Simulation summary

NiVO4 (C2/m) by r²SCAN+U => absolute value of eQV_zz/h at the vanadium nucleus 3.91 MHz, highest ν_NQR(V) 0.828 MHz